Zr4CN (space group I-4m2, #119)
functional: r2SCAN meta-GGA
ρ(300 K): 30.5 micro-ohm cm